Q: What does HSE06 give for TaMoN in Cm (remark: doubtful: it includes the strain energy of another functional's geometry)?
A: The formation enthalpy is -0.5 eV per atom.

Task: estimate the r²SCAN+D3(BJ) result for a freestanding sheet of BiSb3S2Te4 in Pm, #6 (1L) (remark: doubtful).
Answer: E_vac − E_VBM 5.2 eV

Task: estimate the HSE06 result for a neutral Ge-on-Si antisite in Ta4C2SiGe in P-6m2 (32-atom cell).
Answer: mean density of states in a window of roughly ±0.4 eV centred on E_F 0.269 states/eV per atom

Task: estimate the PBEsol result for ordered AlP0.5Sb0.5 in Pmn21, #31.
Answer: hole eff. mass (directional harmonic avg.) 0.263 m0, Hill-averaged shear modulus G_H 33.81 GPa, isotropic Young's modulus in the Voigt–Reuss–Hill (VRH) scheme 86.73 GPa, isotropic Poisson ratio (VRH) 0.283, empirically estimated Vickers hardness 5.105 GPa and isotropic aggregate V_P 5.639 km s⁻¹

Task: estimate the HSE06 result for the ZnNi2SrF8(1 0 0) surface in Cmmm, #65 (slab thickness = 10.2 Å).
Answer: electron affinity (EA) 4.3 eV

Q: What does r2SCAN give for Al2In2AsSb3 in P1, #1?
A: The calculated max. energy gap near E_F is 0.529 eV and the calculated highest occupied to lowest unoccupied eigenvalue gap is 0.529 eV.

Task: estimate the r2SCAN result for NbLaPO in P4/nmm, #129.
Answer: lattice constant a 4.047 angstrom and c 9.262 angstrom

Q: What does SevenNet-0 (machine-learned potential) give for a neutral Zn vacancy (site 1 of 2) in CdZn3Se4 in Pmm2 (32-atom cell, from the pure elements)?
A: The E_form is 2.4 eV.

Task: estimate the HSEsol result for the (010) surface of Sc4BBrCl4 in C2/m (3.6 Å film).
Answer: E_vac − E_VBM 3.4 eV

Task: estimate the LAK result for a neutral F vacancy (4-fold site) in Li2BF5 in I41/amd (32-atom cell).
Answer: calculated max. energy gap near E_F 6.568 eV and calculated highest occupied to lowest unoccupied eigenvalue gap 0.852 eV

Task: estimate the HSE06 result for the GaPd2Sr2(1 0 0) surface in C2/c, #15 (slab thickness = 9.8 Å).
Answer: mean density of states in a window of roughly ±0.2 eV centred on E_F 0.414 states/eV per atom

Q: What does PBEsol give for the (010) surface of MgHgZnTe3 in Cm (4.5 Å film)?
A: The electron affinity (EA) is 3.4 eV.

Q: What does MACE-MPA-0 (machine-learned potential) give for a neutral vacant oxygen site (site 3 of 6) in AlInCd3O6 in R3m, #160 (33-site supercell, all Δμ = 0 relative to the elemental phases)?
A: The E_form is 2.7 eV.

Task: estimate the PBEsol result for NiPt2Ti3Ge3 in Imm2, #44.
Answer: formation enthalpy -0.8 eV per atom

Task: estimate the HSE06 result for a neutral vacant sulfur site (site 1 of 5) in a sheet of Mo3Ta2S10 (30-site supercell, all Δμ = 0 relative to the elemental phases) (remark: doubtful: it includes the strain energy of another functional's geometry).
Answer: E_form 2.8 eV

Q: What does r2SCAN give for Cd5HgS3Se3 in Cm?
A: The electron band mass is 0.10 m0.

Q: What does PBEsol give for the Ni4Pt4Co5(1 0 0) surface in I4/m, #87 (slab thickness = 9.2 Å)?
A: The vacuum work function is 5.0 eV.

Q: What does SevenNet-l3i5 (machine-learned potential) give for In5Te2Se2S in R3m, #160?
A: The Hill-averaged shear modulus G_H is 13.43 GPa, the isotropic Young's modulus in the Voigt–Reuss–Hill (VRH) scheme is 35.67 GPa, the second-order elastic constant C11 is 57.90 GPa, the second-order elastic constant C12 is 29.70 GPa, the second-order elastic constant C13 is 26.93 GPa and the second-order elastic constant C33 is 37.91 GPa.

Task: estimate the HSEsol result for the GaPd2Sr(10-10) surface in P63/mmc, #194 (slab thickness = 3.8 Å).
Answer: calculated energy band gap 0.0 eV

Task: estimate the TPSSh result for AlCaSiO4F in C2/c, #15.
Answer: calculated max. energy gap near E_F 6.601 eV and calculated highest occupied to lowest unoccupied eigenvalue gap 6.601 eV

Task: estimate the PBEsol result for the KRbSe5(0 1 0) surface in Cm, #8 (slab thickness = 16.8 Å).
Answer: E_vac − E_VBM 4.5 eV

Q: What does PBEsol give for the FeRu3Sc4(1 0 0) surface in I4/mmm, #139 (slab thickness = 11.2 Å) (remark: doubtful)?
A: The near-E_F spin polarization is -41.42 %.

Q: What does r2SCAN give for Ba substituting for Cs in Cs2AuH5 in I4mm (1 in 8)?
A: The lattice constant a is 6.148 angstrom, the c is 9.240 angstrom, the avg. dopant–NN distance (10 neighbors) is 2.935 angstrom and the relative variation of the volume per atom is -5.654 %.

Q: What does WC give for a manganese dopant on a zinc site (site 2 of 3) in Zn3HgCd3Te7 in Cm, #8 (substitution level 1/9)?
A: The M_tot per cell is 4.998 μ_B and the largest on-site spin moment is 4.154 μ_B.

Task: estimate the HSE06 result for AlHg2AgTe4 in I-42m, #121.
Answer: second-order elastic constant C44 23.55 GPa, isotropic Poisson ratio (VRH) 0.326, isotropic aggregate V_P 3.143 km s⁻¹, aggregate shear-wave velocity V_S 1.597 km s⁻¹ and Debye temperature from elastic constants 166.1 K

Q: What does PBEsol give for gamma′-Co3Ti?
A: The calculated energy band gap is 0.0 eV.

Q: What does optB88-vdW give for a neutral Ga-on-Sn antisite (4-fold site) in Sr2Cu4GaSn3 in P-4m2 (30-atom cell)?
A: The mean density of states in a window of roughly ±0.4 eV centred on E_F is 0.436 states/eV per atom.

Q: What does PBEsol give for an indium dopant on a germanium site (site 4 of 5) in ordered Sn0.1Ge0.9 in Cm, #8 (substitution level 1/27)?
A: The mean density of states in a window of roughly ±0.4 eV centred on E_F is 0.140 states/eV per atom.

Q: What does rMS-RPBEl give for Ca2Rh3NiGa4 in P-4m2?
A: The mean density of states in a window of roughly ±0.4 eV centred on E_F is 0.385 states/eV per atom.

Q: What does rVV10 give for a freestanding sheet of Pd2Se3 in Cmcm, #63 (1L)?
A: The electron affinity (EA) is 4.5 eV.

Task: estimate the LDA result for a neutral titanium interstitial in TiTe in P4/nmm, #129 (simulation box of 32 atoms).
Answer: mean density of states in a window of roughly ±0.4 eV centred on E_F 0.879 states/eV per atom

Task: estimate the r2SCAN result for an aluminum dopant on a copper site in orthorhombic CuLa2O4 (substitution level 1/4).
Answer: lattice constant a 5.359 angstrom, b-axis lattice constant 12.94 angstrom, c 5.494 angstrom, avg. dopant–NN distance (4 neighbors) 1.838 angstrom and relative variation of the volume per atom -0.072 %